1. NaCrO2 [No. 12], -1.5% uniaxial strain parallel to [001]: PBEsol longest Cr bond length in the first coordination shell 2.003 Å, ⟨ε⊥⟩ 0.359 %
2. LiCrTiO4 [No. 74], (010) plane strained biaxially by +1.6%: PBEsol longest Cr bond length in the first coordination shell 1.998 Å, out-of-plane strain ε⊥ for the (010) orientation -0.904 %